amorphous GeSe2, reaction Ge-Se + NH3 → Ge-NH2 + H-Se of one molecule with one Ge-Se bond, at one 2.4 Å bond picked as typical, with the attacked Ge bonded to 4 Se, and the leaving Se to 2 Ge at an angle of 101° to the bond, at the transition state
functional: r²SCAN+rVV10
remark: a learned potential made the glass; the highest of 2 saddles; a higher saddle may lie on the way
Bader effective charge of the Ge being attacked: 1.27 e
q_Bader(leaving Se): -0.19 e
Bader charge of the nitrogen from the molecule: -1.32 e
Bader charge on the transferred H atom: -0.02 e

aluminum in Fm-3m, #225, Ar at a vacancy trap site, Ar next to 12 Al
functional: DFT-r2SCAN
shortest Ar-Al interatomic distance: 2.96 Å
d(Ar–V_Al) with the vacancy at the nearest ideal Al site: 0.00 Å

second intermediate in the aqueous cleavage of the Si-O bond of Si(NH2)3-OSiH3 (a cluster model of silicon oxynitride) by HF2⁻ with NH4⁺, 3 further explicit waters, etchant at 1 mol/L, its parts already together, associative path; at this point: adduct
functional: B3LYP-D4/C-PCM
Si–O(leaving group) distance: 1.658 Å
new-bond length d(Si–F): 1.708 Å
angle θ between the newly formed bond and the bond to the leaving group (LG): 93 degrees

the reaction Al(C2H5)3* → Al(C2H5)2* + C2H5* on Al-terminated γ-TiAl(110) precovered with 6.6 I per nm², 1.37 nm² cell
functional: rev-vdW-DF2
remark: this method missed its lab check on clean surfaces' barriers; the surface itself rearranges; may include a further rebuilding of the surface; only an estimate, as no saddle converged
Ea from the adsorbed reactant: 1.39 eV
Ea,app (from the gas-phase reactant): 0.65 eV

a free-standing (111) film of 5 cation layers cut from polar orthorhombic (Pca21) ZrO2, polar axis c, with 4 × (O replaced by 2 F) on each face per 46 Å² cell
functional: r²SCAN+rVV10
remark: not checked against measurements
percent change in the distance between cation planes 1 and 2 with respect to the bulk (counting from the positively polarized surface): 8.2 %
percent change in the distance between cation planes 2 and 3 with respect to the bulk (counting from the positively polarized surface): 0.2 %
percent change in the distance between cation planes 3 and 4 with respect to the bulk (counting from the positively polarized surface): 0.9 %
percent change in the distance between cation planes 4 and 5 with respect to the bulk (counting from the positively polarized surface): 15.8 %

bare Ni(111), ordered monolayer of the carboxylic acid C5H10O2 (R-COOH → RCOO* + ½ H2, R = butyl), 3.85 molecules per nm², 1 per cell
functional: rev-vdW-DF2
remark: this kind of calculation missed its lab check; such changes were mostly too negative
ΔΦ: -1.37 eV

clean α-Al2O3(0001) surface, ordered monolayer of the carboxylic acid C7HF5O2 (R-COOH → RCOO* + H*, R = pentafluorophenyl, H* on a surface anion), 2.04 molecules per nm², 2 per cell
functional: rev-vdW-DF2
remark: this kind of calculation missed its lab check; a surface atom has sunk, which raises the work function, and another form may be as low
d_SAM (top uncoated-surface atom to top adsorbate atom, excl. H): 5.2 Å

non-crystalline Ga2O3, one Ne atom, at one cell's bottleneck, in a ring of 5 Ga and 5 O atoms, centred 1.47 Å from the nearest atom of the undisturbed glass, closest contact Ne to O 2.34 Å
functional: PBE0-D3(BJ) on r²SCAN+rVV10 geometries
remark: not checked against measurements; a learned potential made the glass; bonds of the glass change
overall permeation barrier along the optimal minimum-energy path (MEP) through the glass, referenced to the isolated gas species: 2.15 eV
Ea for diffusion (highest transition state on the easiest route through the glass vs. the most stable site): 1.60 eV

Pt segregant at the Ti-terminated Cu(111)/TiN(111) coincidence interface, one solute atom per 0.66 nm², matched at 4:3 surface cells, rotated by 30°, TiN strained by -2.4% and -2.4%
functional: RPBE
remark: the same calculation in r2SCAN missed its lab check; an idealized interface, with no sites tried inside the TiN; the conductor would break within itself first
Δ(2γ_int) per solute atom in the Rice-Wang model, solute on the TiN fracture surface (negative = embrittling): -0.28 eV

La2O3(s) in P-3m1, etch reaction 1/2 La2O3(s) + 3 Htfac(g) → La(tfac)3(g) + 1.5 H2O(g) (tfac = trifluoroacetylacetonate)
functional: RPBE//r²SCAN+rVV10
remark: only r2SCAN+rVV10 has a lab check's verdict
overall energy of reaction per atom etched: -1.12 eV

hydroxylated α-cristobalite SiO2(101) (single silanols, 4.9 OH/nm²), band of the O-H stretch of weakly hydrogen-bonded OH bonded to Si (the higher in wavenumber of 2 such; 2 modes per cell) at the reacting site before the step O-H* + SiMe3(NEt2) → O-SiMe2(NEt2)* + CH4, 1.6 nm² cell
functional: DFT-PBEsol
average length of the stretching bonds: 0.979 Å

clean Si(001)-(2×1) surface, band of the Ge-H stretch of GeH bonded to three Si (one mode per cell) at the reacting site after the step H2O(g) → OH* + H* (at neighbouring atoms of two dimers in one row (bare Ge and bare Ge)), 2.4 nm² cell
functional: DFT-PBEsol
remark: not checked against measurements; the product may have lower forms; rough, from few k-points
IR intensity per cell summed over both in-plane directions: 11 km/mol

hydrogen-passivated (2×1) reconstruction of the germanium (001) surface, outside the reaction site, reaction PH2* + H* → PH* + H2(g) (elimination from an adsorbed fragment; the group's H leaves with the other site's H) at the two atoms of one dimer (Ge-PH2 and Ge-H), 2.56 nm² cell
functional: r²SCAN+rVV10
remark: the path's product lies well above the lowest
ZPE contribution to the reaction energy, taken to the separated products: -0.18 eV

CuCl adsorbed on the C2H5-precovered Al-terminated θ-CuAl2(001) surface (6.2 C2H5/nm²), 1.46 nm² cell
functional: rev-vdW-DF2
remark: the surface itself rearranges; the layer has a lower arrangement that the search missed
net atoms-in-molecules (AIM) charge of the adsorbate: -0.96 e
work function change upon adsorption, ΔΦ: 0.07 eV
largest harmonic frequency of the adsorbed species: 265 cm-1

the reaction AlCl3* → AlCl2* + Cl* on Al/Sc-terminated Al3Sc(111) precovered with 10.3 Sc per nm², 1.16 nm² cell
functional: harmonic transition-state theory on RPBE//rev-vdW-DF2
remark: the program warned about an electronic state; an adsorbed state may be short-lived; it may split as it lands; the surface itself rearranges; may be too fast, as any rise to the separated fragments isn't counted
base-10 logarithm of the forward reaction rate constant in s⁻¹ at 200 °C: 11.9
base-10 logarithm of the forward reaction rate constant in s⁻¹ at 300 °C: 12.1
base-10 logarithm of the forward reaction rate constant in s⁻¹ at 400 °C: 12.2

interstitially incorporated O close to where an amorphous SiO2 film meets a single layer of MoS2, 7.8 Å into the amorphous SiO2 from interface 2, bonded to 1 O + 1 Si at charge 0, bonded to 2 Si at charge -2
functional: HSE06+D3(BJ)
remark: one site in one model; shallow levels aren't counted
charge state of lowest formation energy for EF at the MoS2 monolayer VBM: 0.00 e
energetically favored charge state for a Fermi energy at the bottom of the conduction band of single-layer MoS2: -2 e

Pt(MeCp)Me3 adsorbed on fluorinated bixbyite Y2O3(111), with 3.1 bridging F per nm², coverage 0.52 per nm², intact
functional: HSE06-D3//r²SCAN+rVV10
remark: not checked against measurements
adsorption energy, negative when adsorption is favourable: -1.41 eV

(-111)-oriented monoclinic HfO2 with a hydroxylated surface holding 2.3 terminal OH, 2.3 bridged OH and 2.3 H2O per square nanometre, N atom (in C6H18N3Sn; bonded to 2 C and Sn) of the adsorbed product of the step O-H* + Sn(NMe2)4 → O-Sn(NMe2)3* + HNMe2, coverage 0.76 per nm²
functional: r²SCAN ΔSCF on r²SCAN+rVV10 geometries
remark: its lab check passed, but had no case like this; the product may have lower forms
N 1s BE (vs. E_vac of the adsorbate-free surface, one-point calibration to experiment): 402.37 eV

gallium nitride, Au_Ga defect, charge +1, spin 3/2, about C3v symmetry, nucleus: Ga with 4 N at 1.93 to 1.95 Å, 3.24 Å from the atom with the most spin, mean of 6 alike
functional: DFT-HSE06
remark: the isotropic part lacks core polarization
⁶⁹Ga isotropic hyperfine coupling: -18.9 MHz
b(⁶⁹Ga) (axial hf term, A∥ = a + 2b): -0.65 MHz

amorphous indium gallium zinc oxide with an atomic ratio of In:Ga:Zn = 2:3:1, O atom (bonded to 2 In, 1 Ga and 1 Zn; 2.68 Å from the defect) at an O vacancy (charge 0; the missing O was bonded to 2 In and 2 Ga; nearest metals Ga at 1.6 Å, In at 1.8 Å, In at 2.5 Å, Ga at 2.8 Å and Zn at 2.9 Å)
functional: HSE06 on r²SCAN geometries
remark: such values missed their lab check; a learned potential made the glass
¹⁷O NMR quadrupolar coupling parameter C_Q: 4.97 MHz

F-covered monoclinic HfO2(-111), 18.3 F atoms/nm², reaction Hf* + 4 F* + 2 HCOOH(g) → Hf vacancy + HfF2(HCOO)2(g) + 2 HF(g) at a top Hf atom (originally bonded to 6 F; already out on the surface, 6.3 Å from its lattice site), in a rebuilt form of the surface, 1.31 nm² cell
functional: rev-vdW-DF2//r²SCAN+rVV10
remark: r2SCAN+rVV10 missed its lab check on which materials etch; the surface has many rebuilt forms, and lower ones may exist; the surface is metastable, as it has a lower form
overall energy of reaction per atom etched: 2.46 eV

an O vacancy near the interface of amorphous ZrO2 on amorphous Al2O3, 1.9 Å into the amorphous Al2O3 from interface 1, at a site bonded to 3 Al
functional: TASK
remark: one site in one model; includes a wider rearrangement of the stack; not converged with the cell's size; a lower structure may be missing; the same calculation in HSE06 missed its lab check
spacing of the (q/q−1) and (q+1/q) charge transition levels, U_eff = ε(q/q−1) − ε(q+1/q), at q = +1: -1.44 eV

aluminum nitride, O_N–Zr_Al pair, charge -1, spin 1/2, about Cs symmetry, nucleus: Al with 4 N at 1.87 to 1.89 Å, 2.95 Å from the atom with the most spin, mean of 2 alike
functional: r²SCAN on HSE06 geometries
remark: the sign means little, as η is near 1
²⁷Al quadrupolar coupling constant: 2.39 MHz

cadmium telluride, Cl_Te–Na_Cd pair, charge 0, C3v symmetry, local vibrational mode: the 2nd highest of 2, 2-fold degenerate
functional: HSE06 at r²SCAN's lattice
remark: the cell may be too small; may lie within the host's longitudinal optical band
harmonic frequency calculated in the 64-atom host supercell with one k-point: 162 cm-1

a-InZnO (In:Zn = 1:1), In atom (neighbours O at 2.05, 2.11, 2.12, 2.22 and 2.41 Å; nearest metal Zn at 3.01 Å; 2.38 Å from the defect) at interstitial H (charge +1; as a hydroxyl; nearest metals In at 2.4 Å, Zn at 2.4 Å, In at 2.7 Å, Zn at 2.7 Å and In at 2.7 Å)
functional: LAK ΔSCF on r²SCAN geometries
remark: not checked against measurements; a learned potential made the glass; without the cell's charged background, about 0.2 eV higher per unit of positive charge
In 3d XPS binding energy shift vs. the mean over In atoms in the defect-free film: 0.30 eV

bixbyite indium oxide, Ca_In defect, C2-symmetric In site, charge +1, no free-carrier scattering, 1e20 defects/cm³
functional: HSE06 (partly with r²SCAN force constants) + T-matrix and Boltzmann transport
remark: the same calculation in r2SCAN missed its lab check on dopants that give free carriers; the defect's scattering is probably a little low
phonon thermal conductivity degradation (T = 300 K): 13 %
extra thermal resistivity at T = 300 K: 12 m K/kW

bare NiSi(010), in the setting Pnma, whose b is the shortest axis, C atom (bonded to 3 H and N; one of 8 alike) of intact adsorbed Zr(NMe2)4, coverage 0.44 per nm²
functional: r²SCAN ΔSCF on r²SCAN+rVV10 geometries
remark: not checked against measurements; the thin slab distorts; the surface is metastable, as it has a lower form; partly dissociated, with a bond stretched by over 18%; a charge-transfer final state, so the main line may lie higher
core-level C 1s binding-energy shift (relative to C bonded to 3 H and N in gaseous Zr(NMe2)4, a mean over 8 such atoms, after adding the adsorbate-free surface's work function): -0.23 eV
final-state (screening) part of the C 1s shift (relative to C bonded to 3 H and N in gaseous Zr(NMe2)4, a mean over 8 such atoms, after adding the adsorbate-free surface's work function): -1.55 eV

pristine ruthenium (0001) substrate, C atom (bonded to H, 2 C and Ni; one of 4 alike) of intact adsorbed NiCp2, coverage 0.99 per nm²
functional: RPBE ΔSCF on r²SCAN+rVV10 geometries
remark: its lab check passed, but had no case like this; partly dissociated, with a bond stretched by over 18%
EB(C 1s) (EF = 0, calibrated to one experimental line): 284.22 eV

NH2/NH-terminated β-Si3N4(0001) (6.0 NH2 nm⁻², 6.0 NH nm⁻²), band of the bend of CH bonded to two C and Ru (mixed with the C-C stretch of CH2 bonded to two C; the 7th highest in wavenumber of 7 such; 3 modes per cell) at the reacting site after the step Ru(chd)(CO)3 → Ru(chd)(CO)2* + CO (chd = 1,3-cyclohexadiene), 1.5 nm² cell
functional: DFT-PBEsol
remark: not checked against measurements; the product may have lower forms
IR band intensity per simulation cell (electric field along the surface normal): 3.4 km/mol

SiBrCH3 adsorbed on Mo/Si-terminated tetragonal MoSi2(110)
functional: optB88-vdW//rev-vdW-DF2
remark: the same calculation in rev-vdW-DF2 missed its lab check; some starts fell apart, so it may be short-lived
ΔEf [CH4(g)/SiH4(g)/HBr(g)/H2(g) reference]: -1.59 eV

gallium arsenide, B_Ga–Ga_As pair, charge -1, spin 1/2, about Cs symmetry, nucleus: Ga with 3 As at 2.46 to 2.52 Å and 1 Ga at 2.52 Å, 2.52 Å from the atom with the most spin, mean of 2 alike
functional: PBEsol on HSE06 geometries
remark: the isotropic part lacks core polarization
⁶⁹Ga isotropic hyperfine coupling: 421 MHz
b(⁶⁹Ga) (axial hf term, A∥ = a + 2b): 31.2 MHz

rhodium silicide in Pnma, #62, vanadium diffusion via vacancies, on Rh's site, paired with a vacancy of Rh, axes b < a < c
functional: DFT-r2SCAN
remark: not checked against measurements
solute–vacancy binding energy (positive = attractive): 0.28 eV